Crystal  Case  Theory  Remark  Result
polar o-HfO2 with 6.25% of the cations replaced by Ce  (111) epitaxial film, -3% biaxial strain, alloy modeled by one Hf30Ce2O64 SQS, polarization reversal of 32 formula units along the lowest path found without constraints  r²SCAN  not checked against measurements; the path passes a structure below both polar states; the saddle is unconfirmed  polarization reversal barrier 15.9 meV per formula unit
wurtzite-type Ga0.75Sc0.25N with lutetium substituted on 12.5% of the cation sites  stress-free, single Ga30Sc12Lu6N48 special quasirandom structure, collective polarization reversal through the hexagonal-BN-like intermediate  r²SCAN  not checked against measurements  polarization reversal barrier 190.8 meV per formula unit; energy of the polarization-reversed state with respect to the starting state, for a fixed dopant arrangement 3.4 meV per formula unit; spontaneous polarisation along c, taken as half the switched charge 109.9 μC/cm2
polar orthorhombic (Pca21) HfO2 with Zr on 25% of the cation sites, with the dopants filling adjacent cation planes in turn, normal to the polar phase's b axis  stress-free, Hf24Zr8O64 cell, uniform polarization reversal through the tetragonal structure  GGA-PBEsol  not checked against measurements  polarization reversal barrier 69.4 meV per formula unit; energy of the polarization-reversed state with respect to the starting state, for a fixed dopant arrangement -0.1 meV per formula unit; spontaneous polarisation along c, taken as half the switched charge 54.5 μC/cm2
gadolinium- and gallium-doped Pca2_1 Hf0.5Zr0.5O2 with the two dopants on 6.25% and 6.25% of the cation sites respectively and 3.12% of the O sites vacant for charge compensation  stress-free, one Hf14Zr14Gd2Ga2O62 SQS, most favourable unconstrained ferroelectric reversal path identified in a cell of 32 f.u.  r2SCAN+rVV10  not checked against measurements; may be too low  polarization reversal barrier 58.8 meV per formula unit